Calculated properties

GGA-PBE predicts that LiBiO2 (space group P4mm) ((100) biaxial strain, ε = +4.5%) has a theoretical Eg of 1.38 eV.